{"formula": "Hhfac adsorbed on Al-terminated θ-CuAl2(001)", "case": "Hhfac: hexafluoroacetylacetone (enol)", "xc": "optB88-vdW//rev-vdW-DF2", "remark": "the same calculation in rev-vdW-DF2 missed its lab check on binding energies", "harmonic free energy of adsorption at 10 Pa (200 °C) [eV]": -1.79, "harmonic free energy of adsorption at 10 Pa (300 °C) [eV]": -1.48, "harmonic free energy of adsorption at 10 Pa (400 °C) [eV]": -1.17}
{"formula": "CH3NH2 adsorbed on the Co/Si termination of CoSi(100)", "xc": "rev-vdW-DF2", "remark": "this method missed its lab check on binding energies", "harmonic free energy of adsorption at 10 Pa (200 °C) [eV]": -0.16, "harmonic free energy of adsorption at 10 Pa (300 °C) [eV]": 0.09, "harmonic free energy of adsorption at 10 Pa (400 °C) [eV]": 0.33}
{"formula": "adsorbed HCN on Ru(10-11)", "xc": "r²SCAN+rVV10//rev-vdW-DF2", "remark": "the same calculation in rev-vdW-DF2 missed its lab check on binding energies", "harmonic free energy of adsorption at 10 Pa (200 °C) [eV]": -1.43, "harmonic free energy of adsorption at 10 Pa (300 °C) [eV]": -1.18, "harmonic free energy of adsorption at 10 Pa (400 °C) [eV]": -0.92}
{"formula": "SiH2Br2 adsorbed on Mo(321)", "xc": "r²SCAN+rVV10//rev-vdW-DF2", "remark": "the same calculation in rev-vdW-DF2 missed its lab check on binding energies; some starts fell apart, so it may be short-lived", "harmonic free energy of adsorption at 10 Pa (200 °C) [eV]": 0.07, "harmonic free energy of adsorption at 10 Pa (300 °C) [eV]": 0.32, "harmonic free energy of adsorption at 10 Pa (400 °C) [eV]": 0.56}
{"formula": "HF adsorbed on Al-terminated Al3Ti(110)", "xc": "optB88-vdW//rev-vdW-DF2", "remark": "the same calculation in rev-vdW-DF2 missed its lab check on binding energies", "harmonic free energy of adsorption at 10 Pa (200 °C) [eV]": 0.61, "harmonic free energy of adsorption at 10 Pa (300 °C) [eV]": 0.78, "harmonic free energy of adsorption at 10 Pa (400 °C) [eV]": 0.96}
{"formula": "adsorbed CO2 on Ir(111)", "xc": "r²SCAN+rVV10//rev-vdW-DF2", "remark": "the same calculation in rev-vdW-DF2 missed its lab check on binding energies", "harmonic free energy of adsorption at 10 Pa (200 °C) [eV]": 0.68, "harmonic free energy of adsorption at 10 Pa (300 °C) [eV]": 0.87, "harmonic free energy of adsorption at 10 Pa (400 °C) [eV]": 1.05}
{"formula": "SiF2 on Si-terminated tetragonal WSi2(112)", "xc": "RPBE//rev-vdW-DF2", "remark": "the same calculation in rev-vdW-DF2 missed its lab check on binding energies", "harmonic free energy of adsorption at 10 Pa (200 °C) [eV]": -0.07, "harmonic free energy of adsorption at 10 Pa (300 °C) [eV]": 0.19, "harmonic free energy of adsorption at 10 Pa (400 °C) [eV]": 0.44}
{"formula": "IrAl(110) slab with Al/Ir termination carrying adsorbed Al(N(CH3)2)F2", "xc": "r²SCAN+rVV10//rev-vdW-DF2", "remark": "the same calculation in rev-vdW-DF2 missed its lab check on binding energies", "harmonic free energy of adsorption at 10 Pa (200 °C) [eV]": -1.45, "harmonic free energy of adsorption at 10 Pa (300 °C) [eV]": -1.16, "harmonic free energy of adsorption at 10 Pa (400 °C) [eV]": -0.87}
{"formula": "cyclic surface species [CH2CH2CH2CH2CHCH] on the Si termination of Mo5Si3(110)", "xc": "rev-vdW-DF2", "remark": "this method missed its lab check on binding energies", "harmonic free energy of adsorption at 10 Pa (200 °C) [eV]": -0.07, "harmonic free energy of adsorption at 10 Pa (300 °C) [eV]": 0.21, "harmonic free energy of adsorption at 10 Pa (400 °C) [eV]": 0.48}
{"formula": "adsorbed MoO2I2 on silicon-terminated MoSi2(10-11) (hexagonal polymorph)", "xc": "optB88-vdW//rev-vdW-DF2", "remark": "the same calculation in rev-vdW-DF2 missed its lab check on binding energies", "harmonic free energy of adsorption at 10 Pa (200 °C) [eV]": -2.12, "harmonic free energy of adsorption at 10 Pa (300 °C) [eV]": -1.82, "harmonic free energy of adsorption at 10 Pa (400 °C) [eV]": -1.53}
{"formula": "Ni(iPr-amd)2 adsorbed on Ni/Si-terminated NiSi(111)", "case": "iPr-amd: N,N'-diisopropylacetamidinate", "xc": "r²SCAN+rVV10//rev-vdW-DF2", "remark": "the same calculation in rev-vdW-DF2 missed its lab check on binding energies", "harmonic free energy of adsorption at 10 Pa (200 °C) [eV]": -2.13, "harmonic free energy of adsorption at 10 Pa (300 °C) [eV]": -1.77, "harmonic free energy of adsorption at 10 Pa (400 °C) [eV]": -1.41}
{"formula": "SiH3OC(CH3)(CHC(CH3)(O)) adsorbed on Ni(111)", "xc": "optB88-vdW//rev-vdW-DF2", "remark": "the same calculation in rev-vdW-DF2 missed its lab check on binding energies; a lower, chelated state may have been missed; some starts fell apart, so it may be short-lived", "harmonic free energy of adsorption at 10 Pa (200 °C) [eV]": 0.37, "harmonic free energy of adsorption at 10 Pa (300 °C) [eV]": 0.64, "harmonic free energy of adsorption at 10 Pa (400 °C) [eV]": 0.90}
{"formula": "adsorbed CH3NC(CH3)NCO on Cu(111)", "xc": "r²SCAN+rVV10//rev-vdW-DF2", "remark": "the same calculation in rev-vdW-DF2 missed its lab check on binding energies", "harmonic free energy of adsorption at 10 Pa (200 °C) [eV]": -0.26, "harmonic free energy of adsorption at 10 Pa (300 °C) [eV]": 0.03, "harmonic free energy of adsorption at 10 Pa (400 °C) [eV]": 0.31}
{"formula": "SiFI3 on Ni-terminated delta-Ni2Si(100) (axes b < a < c)", "xc": "optB88-vdW//rev-vdW-DF2", "remark": "the same calculation in rev-vdW-DF2 missed its lab check on binding energies", "harmonic free energy of adsorption at 10 Pa (200 °C) [eV]": -0.46, "harmonic free energy of adsorption at 10 Pa (300 °C) [eV]": -0.18, "harmonic free energy of adsorption at 10 Pa (400 °C) [eV]": 0.08}
{"formula": "CH3 adsorbed on the Al/Sc termination of Al3Sc(111)", "xc": "rev-vdW-DF2", "remark": "this method missed its lab check on binding energies", "harmonic free energy of adsorption at 10 Pa (200 °C) [eV]": -0.94, "harmonic free energy of adsorption at 10 Pa (300 °C) [eV]": -0.70, "harmonic free energy of adsorption at 10 Pa (400 °C) [eV]": -0.46}
{"formula": "SiH4 adsorbed on Si-terminated TaSi2(10-12)", "xc": "rev-vdW-DF2", "remark": "this method missed its lab check on binding energies; some starts fell apart, so it may be short-lived", "harmonic free energy of adsorption at 10 Pa (200 °C) [eV]": 0.35, "harmonic free energy of adsorption at 10 Pa (300 °C) [eV]": 0.59, "harmonic free energy of adsorption at 10 Pa (400 °C) [eV]": 0.83}